1. polar orthorhombic (Pca21) HfO2, (001) film at +2% biaxial strain, single domain, axis 1 the long one and 3 along the polarization as counted from fluorite: LDA (remark: not checked against measurements) elastic stiffness coefficient c11 (Voigt notation) 337 GPa, elastic stiffness coefficient c22 (Voigt notation) 396 GPa, elastic stiffness coefficient c33 (Voigt notation) 366 GPa, elastic stiffness coefficient c23 (Voigt notation) 120 GPa, elastic stiffness coefficient c13 (Voigt notation) 100 GPa, elastic stiffness coefficient c12 (Voigt notation) 114 GPa
2. wurtzite Al0.67Sc0.33N alloyed with Y at 16.7% of the cation sites, (0001) film, -1% biaxial strain, one Al24Sc16Y8N48 SQS, single-domain: LDA (remark: not checked against measurements) elastic stiffness coefficient c11 (Voigt notation) 260 GPa, elastic stiffness coefficient c12 (Voigt notation) 162 GPa, elastic stiffness coefficient c13 (Voigt notation) 139 GPa, elastic stiffness coefficient c33 (Voigt notation) 165 GPa, elastic stiffness coefficient c44 (Voigt notation) 90 GPa
3. polar orthorhombic (Pca21) ZrO2 with Ga on 6.25% of the cation sites and compensating vacancies on 1.56% of the O sites, (111) film at +2% biaxial strain, one quasi-random Zr30Ga2O63 cell, single domain, axis 1 the long one and 3 along the polarization as counted from fluorite: LDA (remark: not checked against measurements) elastic stiffness coefficient c11 (Voigt notation) 300 GPa, elastic stiffness coefficient c22 (Voigt notation) 362 GPa, elastic stiffness coefficient c33 (Voigt notation) 378 GPa, elastic stiffness coefficient c23 (Voigt notation) 124 GPa, elastic stiffness coefficient c13 (Voigt notation) 96 GPa, elastic stiffness coefficient c12 (Voigt notation) 116 GPa
4. ZnO (wurtzite), Mg content 50% of all cation sites, Mg in alternate (0001) layers only, monodomain state, Zn24Mg24O48 cell at its equilibrium lattice parameters: LDA (remark: not checked against measurements) elastic stiffness coefficient c11 (Voigt notation) 214 GPa, elastic stiffness coefficient c12 (Voigt notation) 125 GPa, elastic stiffness coefficient c13 (Voigt notation) 110 GPa, elastic stiffness coefficient c33 (Voigt notation) 182 GPa, elastic stiffness coefficient c44 (Voigt notation) 45 GPa
5. magnesium-doped ZrO2 in the polar Pca2_1 phase, Mg on 3.12% of cation sites with compensating V_O on 1.56% of O sites, no applied stress, random alloy modelled by one Zr31MgO63 SQS, single-domain, axis convention: 1 the longest axis, 3 parallel to P on the fluorite-referenced branch: LDA (remark: not checked against measurements) elastic stiffness coefficient c11 (Voigt notation) 380 GPa, elastic stiffness coefficient c22 (Voigt notation) 382 GPa, elastic stiffness coefficient c33 (Voigt notation) 375 GPa, elastic stiffness coefficient c23 (Voigt notation) 132 GPa, elastic stiffness coefficient c13 (Voigt notation) 125 GPa, elastic stiffness coefficient c12 (Voigt notation) 158 GPa
6. erbium-doped HfO2 in the polar Pca2_1 phase, Er on 6.25% of cation sites with compensating V_O on 1.56% of O sites, biaxially strained (-2%) (001) film, one Hf30Er2O63 special quasi-random supercell, monodomain state, direction 1 the long axis and direction 3 the polar axis, with P measured from fluorite: r2SCAN (remark: not checked against measurements) elastic stiffness coefficient c11 (Voigt notation) 443 GPa, elastic stiffness coefficient c22 (Voigt notation) 409 GPa, elastic stiffness coefficient c33 (Voigt notation) 429 GPa, elastic stiffness coefficient c23 (Voigt notation) 150 GPa, elastic stiffness coefficient c13 (Voigt notation) 140 GPa, elastic stiffness coefficient c12 (Voigt notation) 195 GPa
7. lead-doped ZrO2 in the polar Pca2_1 phase, Pb on 3.12% of cation sites with compensating V_O on 1.56% of O sites, no applied stress, random alloy modelled by one Zr31PbO63 SQS, single-domain, axis convention: 1 the longest axis, 3 parallel to P on the fluorite-referenced branch: r2SCAN (remark: not checked against measurements) elastic stiffness coefficient c11 (Voigt notation) 336 GPa, elastic stiffness coefficient c22 (Voigt notation) 357 GPa, elastic stiffness coefficient c33 (Voigt notation) 359 GPa, elastic stiffness coefficient c23 (Voigt notation) 117 GPa, elastic stiffness coefficient c13 (Voigt notation) 96 GPa, elastic stiffness coefficient c12 (Voigt notation) 124 GPa
8. Hf0.5Zr0.5O2 in the polar orthorhombic Pca2_1 structure with Al replacing 3.12% and Ga replacing 3.12% of the cations, charge-balanced by vacancies on 1.56% of the O sites, no applied stress, random alloy modelled by one Hf15Zr15AlGaO63 SQS, single-domain, axis convention: 1 the longest axis, 3 parallel to P on the fluorite-referenced branch: r2SCAN+rVV10 (remark: not checked against measurements) elastic stiffness coefficient c11 (Voigt notation) 331 GPa, elastic stiffness coefficient c22 (Voigt notation) 388 GPa, elastic stiffness coefficient c33 (Voigt notation) 395 GPa, elastic stiffness coefficient c23 (Voigt notation) 131 GPa, elastic stiffness coefficient c13 (Voigt notation) 99 GPa, elastic stiffness coefficient c12 (Voigt notation) 130 GPa